Calculated properties

Compound & Symmetry & System & Theory & Remark & Result \\
\hline
polar orthorhombic (Pca21) Hf0.25Zr0.75O2 with Y on 6.25% of the cation sites and compensating vacancies on 1.56% of the O sites & - & stress-free, one quasi-random Zr23Hf7Y2O63 cell & r2SCAN+rVV10 & - & volume per cation site 34.06 Å³; mean polar displacement of the anions from their fluorite sites 0.272 Å \\
wurtzite gallium(III) nitride & - & manganese–zinc defect pair (Mn$_\text{Ga}$–Zn$_\text{Ga}$), charge -1, spin 2, about Cs symmetry, nucleus: Zn with 4 N at 2.02 to 2.09 Å, part of the defect, 3.11 Å from the atom with the most spin & r2SCAN on HSE06 geometries & - & quadrupole coupling eQVzz/h of ⁶⁷Zn 10.0 MHz; net spin on the atom (in its Voronoi cell) 0.000 electrons \\
OH-terminated α-cristobalite SiO$_2$(101) with 4.9 single Si-OH groups per nm² & - & band of the Si-O stretch of OH bonded to Si (the 3rd highest in wavenumber of 3 such; one mode per cell) at the reacting site after the step O-H* + Si(nPr)(OMe)3 → O-Si(OMe)3* + C3H8, 1.6 nm² surface cell & DFT-PBEsol & the product may have lower forms & mean length of the stretching bonds 1.641 Å \\
bare wurtzite ZnO(10-10) & - & surface Zn atom (bonded to 3 O, and to O of the adsorbate; level with the adsorbate-free surface's top heavy atom) beside intact adsorbed MeOH, coverage 0.75 per nm² & PBEsol ΔSCF on r2SCAN+rVV10 geometries & - & core-level Zn 2p3/2 binding-energy shift (relative to the substrate's own line) 0.20 eV \\
thermal atomic layer deposition of iridium on Ir(100) using CpIr(CO)2 followed by O$_2$ and then H$_2$ & - & doses: 10 Pa for 2 s then 100 Pa for 10 s then 100 Pa for 10 s, with 5 s purges & a mean-field microkinetic model on r2SCAN+rVV10//rev-vdW-DF2 (worse than guessing on published processes) & this model missed its lab check; the precursor already loosens a ligand as it lands; the model has no sink for the precursor's carbon, so any that stays limits growth; self-limited growth & net Ir growth per cycle (100 °C) 1.8 atoms/nm²; net Ir growth per cycle (200 °C) 3.8 atoms/nm²; net Ir growth per cycle (300 °C) 3.5 atoms/nm²; net Ir growth per cycle (400 °C) 3.4 atoms/nm² \\
second TS in the cleavage of the Si-N bond of Si(NHSiH$_3$)F$_2$-NHSiH$_3$ by HF with HCl in water (cluster model of Si₃N₄) & - & 3 further explicit waters, etchant at 1 mol/L, its parts already together, associative path; at this point: 2 H transfers & ωB97M-V/SMD//B3LYP-D4 & - & Si-N Wiberg bond order (bond to the leaving group) 0.66; intrinsic atomic orbital charge on the central Si 1.97 e; intrinsic atomic orbital charge on the leaving N -1.06 e \\
rhodium aluminide & Pm$\bar{3}$m, cubic & Br$_\text{i}$ diffusion & PBEsol + harmonic transition-state theory on rescaled r2SCAN geometries and vibrations & not checked against measurements; the small cell strains the interstitial, raising its energy; the small cell strains the saddle, raising its energy; most of the impurity would be trapped at vacancies, so a measured diffusivity would be lower & log10 of the diffusivity in m²/s (100 °C) -16.5; log10 of the diffusivity in m²/s (400 °C) -12.3; log10 of the diffusivity in m²/s (800 °C) -10.4; activation energy of diffusion (Arrhenius slope at 400 °C) 0.69 eV; log10 of the diffusion prefactor D0 in m²/s (400 °C) -7.2 \\
amorphous In-Ga-O with In:Ga = 1:1 & - & Ga atom (bonded to 4 O at 1.79 to 1.94 Å), non-defective cell, melt-quench realization 6 & LAK on r2SCAN geometries & such values missed their lab check; a learned potential made the glass & quadrupole coupling C_Q of ⁷¹Ga -27.8 MHz \\
the gas-phase protolysis MoCl3I2 + HI → MoCl2I3 + HCl & - & - & transition-state theory with Eckart tunneling on r2SCAN-D4//ωB97X-D3(BJ) & the same calculation in ωB97M-V missed its lab check on rates & log10 of the rate constant in cm³ molecule⁻¹ s⁻¹ (100 °C, high-pressure limit) -15.9; log10 of the rate constant in cm³ molecule⁻¹ s⁻¹ (200 °C, high-pressure limit) -15.5; log10 of the rate constant in cm³ molecule⁻¹ s⁻¹ (300 °C, high-pressure limit) -15.2; log10 of the rate constant in cm³ molecule⁻¹ s⁻¹ (400 °C, high-pressure limit) -14.9 \\
Ca at the coincidence interface of Cu(111) with β-Si3N4(0001) & - & one solute atom per 0.50 nm², matched at 9:1 surface cells, rotated by 0°, Si3N4 strained by -0.3% and -0.3% & RPBE & the same calculation in r2SCAN missed its lab check; an idealized interface, with no sites tried inside the Si3N4; the conductor would break within itself first; the fracture surfaces are metastable; includes a transfer of charge that parted faces wouldn't have & Rice-Wang change in the work of separation per solute atom (negative if embrittling) (solute on the Si3N4 fracture surface) -1.46 eV \\
amorphous phase of In-Ga-Zn-O with 1:3:6 cation stoichiometry & - & O atom (bonded to 2 In and 2 Zn; 3.24 Å from the defect) at an O vacancy (charge +2; the missing O was bonded to 3 In and 1 Zn; nearest metals Zn at 2.4 Å, In at 2.4 Å, In at 2.5 Å, In at 2.7 Å and In at 2.9 Å) & DFT-r2SCAN & such values missed their lab check; a learned potential made the glass; includes a lasting rearrangement of the glass & quadrupole coupling C_Q of ¹⁷O 2.60 MHz; field-gradient asymmetry η 0.58 \\
V_O with 2 added H near the a-HfO$_2$/a-SiO$_2$ interface & - & 0.8 angstroms inside the SiO$_2$ (amorphous) from interface 1 & HISS & one site in one model; not checked against measurements & passivation reaction energy (negative if exothermic) exchanging atoms with H2 molecules (Fermi level at mid-gap of amorphous HfO2) -0.37 eV \\
slab of Si(111) whose top-layer atoms are each capped with one Br & - & etch step (*Si)3SiBr + NH3(g) → (*Si)3Si(NH2) + HBr(g) (NH3 replacing Br), cell area 1.15 nm² & r2SCAN+rVV10 & its k-points omit Γ, so the gap may be too wide & highest occupied level of the slab (before the step, relative to vacuum) -5.68 eV; lowest unoccupied level of the slab (before the step, relative to vacuum) -4.40 eV; highest occupied level of the slab (after the step, with any gaseous product gone, relative to vacuum) -5.51 eV; lowest unoccupied level of the slab (after the step, with any gaseous product gone, relative to vacuum) -4.24 eV \\
alpha-aluminium oxide & - & carbon–lanthanum defect pair (C$_\text{Al}$–La$_\text{Al}$), defect charge -2, electron spin 1/2, point symmetry ~C1 & PBEsol on HSE06 geometries & - & net spin on all the Al atoms 0.05 electrons; net spin on all the C atoms 0.68 electrons; net spin on all the La atoms 0.01 electrons; net spin on all the O atoms 0.26 electrons \\
amorphous In-Ga-O with In:Ga = 2:1 & - & O atom (bonded to 1 In and 2 Ga; 2.56 Å from the defect) at interstitial H (charge -1; as H on metal; nearest metals Ga at 1.6 Å, In at 2.1 Å, Ga at 3.0 Å, Ga at 3.1 Å and Ga at 3.4 Å) & LAK on r2SCAN geometries & such values missed their lab check; a learned potential made the glass; usually not the lowest form at this charge & quadrupole coupling C_Q of ¹⁷O 4.31 MHz \\
Hf$_{0.5}$Zr$_{0.5}$O$_2$ in the tetragonal P42/nmc structure with Ba replacing 3.12% of the cations, charge-balanced by vacancies on 1.56% of the O sites & - & ε$_{xx}$ = ε$_{yy}$ = +3% referred to the polar phase's (111) plane, this phase's own lowest-energy orientation, one SQS realization, Zr$_{16}$Hf$_{15}$BaO$_{63}$ & HSE06 on r2SCAN+rVV10 geometries & not checked against measurements; the tetragonal cell is distorted, and is tetragonal only on average & highest filled level relative to the polar Pca21 film's (aligned at the anions) 0.04 eV; lowest empty level relative to the polar Pca21 film's (aligned at the anions) 0.09 eV \\
a shorted capacitor of polar (Pca21) ZrO2 (111) between Ru(0001) electrodes & - & 6 cation planes thick, hcp Ru strained to fit the film, abrupt single-domain model, polarization counted from cubic fluorite, with 1/2 O removed for each outermost cation at its top interface, polarized toward the top interface, at the interface that the polarization points toward & r2SCAN+rVV10 & not checked against measurements & areal density of contacts from the film's O to the electrode's Ru 4.4 per nm²; shortest length of contacts from the film's O to the electrode's Ru 2.15 Å; mean length of contacts from the film's O to the electrode's Ru 2.23 Å; areal density of contacts from the film's Zr to the electrode's Ru 35.0 per nm²; shortest length of contacts from the film's Zr to the electrode's Ru 2.64 Å; mean length of contacts from the film's Zr to the electrode's Ru 3.16 Å \\
amorphous La2Si2O7 & - & reaction La-O + HBr → La-Br + H-O of one molecule with one La-O bond, at one 2.41 Å bond picked for a low transition state, with the attacked La bonded to 7 O, and the leaving O to 1 Si and 2 La at angles of 97° and 121° to the bond & PBE0-D3(BJ) on r2SCAN+rVV10 geometries & a learned potential made the glass; the molecule falls apart with no barrier; the attacked bond doesn't fully break & computed gap of the cell at Γ (in the product) 6.63 eV \\
amorphous phase of In-Ga-Zn-O with 3:2:1 cation stoichiometry & - & In atom (bonded to 6 O; 3.31 Å from the defect) at interstitial H (charge -1; as H on metal; nearest metals In at 1.8 Å, In at 1.9 Å, Zn at 3.0 Å, In at 3.2 Å and Ga at 3.2 Å) & DFT-r2SCAN & not checked against measurements; a learned potential made the glass; usually not the lowest form at this charge; includes a lasting rearrangement of the glass; without the cell's charged background, about 0.2 eV higher per unit of positive charge; with the core hole its sign may differ & initial-state In 1s binding-energy shift (relative to its element's mean in the defect-free film) 0.52 eV; initial-state In 1s binding-energy shift (relative to the same atom without the defect) -0.08 eV \\
polar orthorhombic (Pca21) ZrO2 with Zn on 3.12% of the cation sites and Mo on 3.12% of the cation sites & - & stress-free, one quasi-random Zr30ZnMoO64 cell, uniform polarization reversal with oxygen crossing the cation planes, through Pbcm & DFT-PBEsol & the same calculation in r2SCAN+rVV10 missed its lab check; real films switch at far lower fields & intrinsic coercive field from the path's steepest slope (forward) 14.1 MV/cm; intrinsic coercive field from the path's steepest slope (backward) 13.9 MV/cm \\
heavily doped InP (F-43m) with 3.12% substitution of In by Ti ([Ti] = 6.1×10²⁰ cm⁻³) & - & neutral dopants repeated periodically, r2SCAN-rVV10 lattice constants of the undoped host, site symmetry -42m, SOC neglected & DFT-r2SCAN & not checked against measurements; another form is close in energy, and other methods may prefer it & computed mean energy of the majority-spin impurity band in the gap (above the valence band edge) 0.77 eV; computed bottom of the majority-spin impurity band in the gap (above the valence band edge) 0.74 eV; computed top of the majority-spin impurity band in the gap (above the valence band edge) 0.83 eV; filling of the majority-spin impurity band in the gap 100 %; share on Ti of the majority-spin impurity band in the gap 77 %; share on Ti's neighbors of the majority-spin impurity band in the gap 4 % \\
InGaZnO$_4$ (amorphous) & - & In atom (bonded to 5 O; to 6 O without the defect; 3.03 Å from the defect) at an O vacancy with one H 3.5 Å away (charge -1; as H on metal; the missing O was bonded to 3 In and 1 Zn; the metals nearest to the vacant site are Zn at 1.5 Å, Zn at 1.7 Å, Zn at 1.8 Å, Zn at 2.4 Å and Zn at 3.2 Å) & LAK on r2SCAN geometries & such values missed their lab check, which had only other elements; a learned potential made the glass; metals trap two of the electrons, and in HSE06 such forms are almost never as stable as charge +1; includes a lasting rearrangement of the glass & quadrupole coupling C_Q of ¹¹⁵In -249 MHz \\
aqueous-phase hydrolysis of the Mo-O linkage by H$_3$O⁺ in the MoO$_2$(OH)-OMoO$_2$OH cluster representing MoO$_3$ & - & explicit solvation by 3 extra waters, 1 molar etchant, hydrolytic mechanism & ωB97M-V/C-PCM//B3LYP-D4 & this method missed its lab check; includes the metal's uptake of water; the metal may hold too few waters; forms with a further bridge, which can be much lower, were left out & Gibbs energy of the reactant complex relative to the separated reactants (25 °C) 8.3 kJ/mol; Gibbs energy of the transition state relative to the separated reactants (Mo-O breaks, 25 °C) 34.8 kJ/mol; Gibbs energy of the product complex relative to the separated reactants (25 °C) 23.3 kJ/mol \\
amorphous phase of In-Ga-Zn-O with 2:1:2 cation stoichiometry & - & O atom (bonded to 3 In and 1 Zn; 3.16 Å from the defect) at an O vacancy holding one H (charge +1; as H on metal; the missing O was bonded to 2 In and 1 Zn; nearest metals In at 2.0 Å, Zn at 2.1 Å, In at 2.1 Å, Zn at 2.9 Å and Ga at 3.6 Å) & DFT-r2SCAN & such values missed their lab check; a learned potential made the glass & quadrupole coupling C_Q of ¹⁷O 2.22 MHz; field-gradient asymmetry η 0.75 \\